formula	space group	system	method	remark	formation energy [eV]
ZrGaAl2	P4/mmm	neutral Zr interstitial, 32-atom cell, from the pure elements	MACE-MPA-0 (machine-learned potential)	-	3.09
BaSr2Mn2Si4O14	C2, no. 5	neutral silicon vacancy defect (site 1 of 2), relative to the pure elements, supercell of 46 atoms	r2SCAN+rVV10	doubtful: it includes the strain energy of another functional's geometry	9.95
CaFe2SiP	I4mm, no. 107	neutral calcium vacancy defect, relative to the pure elements, supercell of 25 atoms	SevenNet-0 (machine-learned potential)	-	2.95
vacancy-ordered double perovskite rubidium hexaiodotellurate(IV)	P4/mnc, no. 128	neutral iodine on the tellurium site, relative to the pure elements, supercell of 36 atoms	PBEsol	-	1.73